Simulation summary

| crystal | symmetry | case | theory | remark | result |
|---|---|---|---|---|---|
| alpha-Al2O3 | R-3c | Na on Al's site, charge -1, spin 1/2, about C1 symmetry, nucleus: Al with 6 O at 1.86 to 1.97 Å, 2.92 Å from the atom with the most spin | r2SCAN on HSE06 geometries | - | quadrupole coupling eQVzz/h of ²⁷Al 1.25 MHz; net spin on the atom (in its Voronoi cell) -0.003 electrons |
| AlN (aluminum nitride) | - | (Ti_{Al} + Zr_{Al}) complex, charge -1, spin 1/2, about Cs symmetry, nucleus: Al with 4 N at 1.80 to 1.91 Å, 3.19 Å from the atom with the most spin, mean of 2 alike | HSE06 | the ground state is unsure | quadrupole coupling eQVzz/h of ²⁷Al -4.80 MHz; field-gradient asymmetry η 0.76; net spin on the atom (in its Voronoi cell) 0.008 electrons; net s spin on the atom (in its PAW sphere) 0.002 electrons; net p spin on the atom (in its PAW sphere) 0.003 electrons; net d spin on the atom (in its PAW sphere) 0.001 electrons |